[transition-state theory with Eckart tunneling on r2SCAN-D4//ωB97X-D3(BJ)] gas-phase reaction MoF6 + Si(CH3)(OSiH3)3 → Mo(CH3)F5 + SiF(OSiH3)3, second reactant: a molecular model of a methyl; surface modeled: a low-k organosilicate (remark: not checked against measurements): log10 of the bimolecular rate constant in cm³/(molecule·s) at 100 °C (high-pressure limit) = -43.5, log10 of the bimolecular rate constant in cm³/(molecule·s) at 200 °C (high-pressure limit) = -37.7, log10 of the bimolecular rate constant in cm³/(molecule·s) at 300 °C (high-pressure limit) = -33.9, log10 of the bimolecular rate constant in cm³/(molecule·s) at 400 °C (high-pressure limit) = -31.2